Computed values

[PBE+D3(BJ)] monoclinic MoSeTe (P21/m, no. 11), -0.8% equibiaxial strain in (001): longest center-to-vertex distance in the Mo coordination polyhedron = 2.817 Å, lattice strain Δd/d0 of the (001) planes = 1.180 %
[PBE+D3] rhombohedral K4PbCTe (R3m, no. 160): average electron effective mass = 1.66 m0
[PET-OMAD-S (machine-learned potential)] monoclinic Y2Sc2GaN5 (C2/m, no. 12): lowest zone-center optical phonon frequency (negative if imaginary) = -85.47 cm⁻¹
[r2SCAN] hexagonal NbMo2N3 (P-6m2, no. 187), -0.5% equibiaxial strain in (10-10): unit cell dimension c = 17.10 Å, theoretical density = 8.856 g cm⁻³, mean nearest-neighbour (NN) spacing = 2.184 Å, shortest center-to-vertex distance in the Nb coordination polyhedron = 2.213 Å, longest center-to-vertex distance in the Nb coordination polyhedron = 2.217 Å, lattice strain Δd/d0 of the (10-10) planes = 0.442 %
[LDA] monoclinic Ge2SnN4 (Pm, no. 6) (remark: doubtful: it includes the strain energy of another functional's geometry): heat of formation = -0.20 eV per atom
[PBEsol] monoclinic Bi2FeAlO6 (C2/m, no. 12), pressurized to 8 GPa: longest center-to-vertex distance in the Al coordination polyhedron = 1.874 Å, relative change in volume ΔV/V0 = -4.619 %
[PBEsol] orthorhombic ScVGe4 (F222, no. 22): mean atomic volume = 15.8 Å^3/atom
[PBE+U] cubic Pb2Ni2OF6 (Fd-3m, no. 227): heat of formation = -2.24 eV per atom
[PBE] gallium antimonide (GaSb), using the InSb cell parameters: Voigt–Reuss–Hill shear modulus = 19.92 GPa, Hill-averaged Young's modulus = 40.92 GPa, second-order elastic constant C11 = 36.84 GPa, second-order elastic constant C12 = 3.21 GPa, second-order elastic constant C44 = 22.31 GPa, Poisson's ratio (Voigt–Reuss–Hill average) = 0.027 [observed: unstrained GaSb (cubic, F-43m): Young's modulus 76 GPa (298 K); unstrained GaSb (phase not stated): shear modulus 34.2 GPa (isotropic average); unstrained GaSb (sphalerite, F-43m): Poisson's ratio 0.3]
[PBEsol] epsilon-FeSi (P213), +1.6% uniaxial strain along [111], other dimensions held: strain energy Es = 3.681 meV atom⁻¹, axial stress under uniaxial loading (tensile positive) = 6.947 GPa
[r2SCAN] tetragonal Mn3Al (I4/mmm, no. 139): total magnetic moment per atom = 0.51 μ_B/atom
[PET-MAD-S 1.6 (machine-learned potential)] trigonal SnSi3 (P3m1, no. 156), using the GeSi3 cell parameters: Voigt–Reuss–Hill shear modulus = 37.89 GPa, Hill-averaged Young's modulus = 102.8 GPa, second-order elastic constant C11 = 172.4 GPa, second-order elastic constant C12 = 97.73 GPa, second-order elastic constant C13 = 78.23 GPa, second-order elastic constant C33 = 231.4 GPa